First-principles data

PBEsol gives the (001) surface of W2MoSi6 (Fmmm) (13.6 Å film) a density of states within about 0.2 eV of the Fermi level of 0.414 states/eV per atom.

LDA predicts that ordered TiGe0.5Si1.5 (C2) has a density of states within about 0.2 eV of the Fermi level of 0.363 states/eV per atom.

PBE predicts that a film with its surfaces parallel to the (10-10) planes of ZrN (approx. thickness 8 Å, V instead of the outermost Zr) has a density of states within about 0.2 eV of the Fermi level of 0.602 states/eV per atom, a spin polarisation near the Fermi level of 42.11 % and a largest spin moment on one atom of 0.662 μB.

PBE gives the (110) surface of Al2Ru (Fm-3m) (12.2 Å film) a density of states within about 0.2 eV of the Fermi level of 0.431 states/eV per atom.

PBEsol predicts that the (110) facet of Al2CuIr (P4/mmm) (12.6 Å thin film) (remark: doubtful) has a density of states within about 0.2 eV of the Fermi level of 0.358 states/eV per atom.

PBE predicts that the (100) facet of NiFeB2 (Pmn21) (6.1 Å thin film) (remark: doubtful) has a density of states within about 0.2 eV of the Fermi level of 0.532 states/eV per atom.

r²SCAN gives the (100) facet of NiRhAs (P4/nmm) (12.4 Å thin film) a density of states within about 0.2 eV of the Fermi level of 0.417 states/eV per atom.

r²SCAN gives the (110) facet of CsCl-type RuTi (6.5 Å thin film) a density of states within about 0.2 eV of the Fermi level of 0.662 states/eV per atom.

PBEsol gives a film with its surfaces parallel to the (001) planes of CoFe2O3 (~13 Å thick) a density of states within about 0.2 eV of the Fermi level of 0.642 states/eV per atom, a spin polarisation near the Fermi level of -90.82 % and a largest spin moment on one atom of 3.637 μB.

PBE gives TiSi2-type TiGe2 a density of states within about 0.2 eV of the Fermi level of 0.355 states/eV per atom.

PBE+D3(BJ) predicts that a 2D form of TaSSe (R3m) (2 layers thick) has a density of states within about 0.2 eV of the Fermi level of 0.770 states/eV per atom.

PBEsol gives a film with its surfaces parallel to the (100) planes of ordered Mg0.8Zn0.2O (roughly 9 Å in thickness, a {211} face of the cubic parent, outermost magnesium substituted with cadmium) a density of states within about 0.2 eV of the Fermi level of 0.539 states/eV per atom.

LDA predicts that the (001) surface of In (Cmce) (12.6 Å film) (remark: doubtful) has a density of states within about 0.2 eV of the Fermi level of 0.382 states/eV per atom.

PBEsol predicts that the (010) surface of TiMoPt2Ni2 (Cm) (6.8 Å film) has a density of states within about 0.2 eV of the Fermi level of 1.080 states/eV per atom.

PBE predicts that the (010) facet of ordered NbAs0.5P0.5 (Imm2) (6.8 Å thin film) has a density of states within about 0.2 eV of the Fermi level of 0.567 states/eV per atom.

PBE predicts that CuTi (Pnma) has a density of states within about 0.2 eV of the Fermi level of 1.278 states/eV per atom.

PBEsol gives the (010) facet of MoWNb (Fmm2) (4.5 Å thin film) a density of states within about 0.2 eV of the Fermi level of 1.039 states/eV per atom.

PBEsol gives Nb3ZrC2N2 (P3m1) a density of states within about 0.2 eV of the Fermi level of 0.393 states/eV per atom, a shear modulus (Hill average) of 153.8 GPa, a Young's modulus (Hill average) of 394.8 GPa, an elastic constant C11 of 547.0 GPa, an elastic constant C12 of 177.8 GPa and an elastic constant C13 of 175.6 GPa.

rev-vdW-DF2 gives the (010) facet of ordered Hf0.5Ti0.5N (Pmmn) (8.8 Å thin film) a density of states within about 0.2 eV of the Fermi level of 0.442 states/eV per atom.

r2SCAN+rVV10 predicts that ordered Si0.5Ge0.5 (Iba2) has a density of states within about 0.2 eV of the Fermi level of 0.076 states/eV per atom.

LDA predicts that the (100) facet of MnCoAs2 (Pmn21) (6.9 Å thin film) has a density of states within about 0.2 eV of the Fermi level of 0.724 states/eV per atom, a spin polarisation near the Fermi level of -16.15 % and a largest spin moment on one atom of 3.353 μB.

PBE+D3(BJ) gives a sheet of LaTe3 (Cmcm) (1 layer) (remark: doubtful) a density of states within about 0.2 eV of the Fermi level of 0.240 states/eV per atom.

LDA gives the (001) surface of Sr2CuO4 (I4/mmm) (6.0 Å film) (remark: doubtful) a density of states within about 0.2 eV of the Fermi level of 0.415 states/eV per atom.

RPBE gives the (110) surface of L10 PdNi (P4/mmm) (7.5 Å film) a density of states within about 0.2 eV of the Fermi level of 1.733 states/eV per atom, a spin polarisation near the Fermi level of -76.77 % and a largest spin moment on one atom of 0.939 μB.

AM05 predicts that the (001) facet of CoB (Pnma) (5.8 Å thin film) has a density of states within about 0.2 eV of the Fermi level of 0.879 states/eV per atom.

PBEsol gives the (11-20) facet of GaInLi3 (R3m) (11.5 Å thin film) (remark: doubtful) a density of states within about 0.2 eV of the Fermi level of 0.302 states/eV per atom.

r2SCAN+SOC predicts that the (11-20) facet of MoTaCN (P3m1) (7.3 Å thin film) has a density of states within about 0.2 eV of the Fermi level of 0.364 states/eV per atom.

PBEsol predicts that the (100) facet of NiPdGe2 (Pmn21) (3.5 Å thin film) has a density of states within about 0.2 eV of the Fermi level of 0.586 states/eV per atom.

PBEsol predicts that the (110) facet of Pt4Ru (I4/mmm) (3.9 Å thin film) has a density of states within about 0.2 eV of the Fermi level of 1.528 states/eV per atom.

PBEsol gives a film with its surfaces parallel to the (110) planes of AlBeB (approx. thickness 9 Å, Tl instead of the outermost Al) (remark: doubtful) a density of states within about 0.2 eV of the Fermi level of 0.332 states/eV per atom.

PBEsol predicts that the (10-10) facet of MnNi (R-3m) (7.7 Å thin film) (remark: doubtful) has a density of states within about 0.2 eV of the Fermi level of 1.863 states/eV per atom.

PBE+D4 predicts that a film with its surfaces parallel to the (10-10) planes of ZnO (approx. thickness 8 Å, Te instead of the outermost O) (remark: doubtful) has a density of states within about 0.2 eV of the Fermi level of 0.160 states/eV per atom.